Computed values

DFT-r2SCAN run on B2 rhodium aluminide finished: theoretical band gap = 0.0 eV
vdW-DF3-opt2 run on LaPI (#12) finished: volume = 33 Å³/atom
r2SCAN+U run on Mn7CrSi16O40 (#1) (remark: the magnetic order is undecided) finished: largest atomic moment = 4.19 μB, magnetisation = 0.17 T, lead of parallel spins over the best other order = -2 meV per magnetic atom
DFT-r2SCAN run on ZrOsTe (#216), (110) surface (remark: on (110), next to Os) finished: barrier to splitting gaseous CH4 in r2SCAN = 0.27 eV, barrier to splitting adsorbed CH4 in r2SCAN = 0.52 eV, transition-state energy for splitting CH4 in r2SCAN = 0.27 eV
DFT-HSE06 run on Ba3SrC6 (#8) finished: theoretical least direct gap = 1.13 eV, theoretical band gap with spin-orbit coupling = 1.13 eV
DFT-HSE06 run on CaPb2MgTe2O12 (#147) finished: theoretical least direct gap = 3.18 eV, theoretical band gap with spin-orbit coupling = 3.15 eV
DFT-r2SCAN run on InAs3O9 (Cc), (111) surface (remark: may be polar) finished: surface energy = 0.8 J/m2
DFT-r2SCAN run on NiGaGe (Cmce) finished: volume = 14 Å³/atom